Within r2SCAN shifted to the HSE06 gap, monoclinic PtZnLa2O6 (C2/m, no. 12) is found to have an optical absorption edge at 1 μm⁻¹ (direct transitions only) of 3.82 eV, a calculated absorption onset relative to the band gap of 0.46 eV, an optical absorption edge at 10 μm⁻¹ (direct transitions only) of 4.10 eV, a 589 nm absorption coefficient due to k-conserving transitions of 0.00 per μm and a limiting efficiency of a 0.5-micrometre-thick solar cell based on the direct absorption spectrum of 0.3 %.
hexagonal ScKS2 (P6_3/mmc, no. 194) was studied in DFT-r2SCAN, where its m*_DOS (electrons) equals 1.9 m₀, its effective DOS Nc (T = 300 K) equals 6.7e+19 cm⁻³, its energy separation to the next conduction band equals 0.15 eV, its mh* equals 0.84 m₀, its effective hole mass for density of states calculations equals 2.7 m₀ and its effective density of states for holes at room temperature equals 1.1e+20 cm⁻³.